Computed values

compound & case & theory & remark & impurity segregation energy with respect to the substitutional position in bulk Ru (negative = attractive) [eV] \\
\hline
Mn at the Σ13 (31-40)[0001] symmetric tilt grain boundary in hcp Ru & substituting on the most open Ru site, one solute atom per 0.83 nm² & r2SCAN & this method missed its lab check & -0.53 \\
Hf at the Ru(0001)/TiN(111) coincidence interface with Ti-terminated TiN & substituting on the most compressed Ru site, one solute atom per 1.01 nm², matched at 16:13 surface cells, rotated by 13.9°, TiN strained by 0.3% and 0.3% & r2SCAN & not checked against measurements; an idealized interface, with no sites tried inside the TiN & -0.05 \\
interfacial Ge at coincident Ru(0001)/3C-SiC(111) (Si-terminated) & substituting on the most open Ru site, one solute atom per 0.76 nm², matched at 4:3 surface cells, rotated by 30°, SiC strained by 1.4% and 1.4% & r2SCAN & not checked against measurements; an idealized interface, with no sites tried inside the SiC & -0.67 \\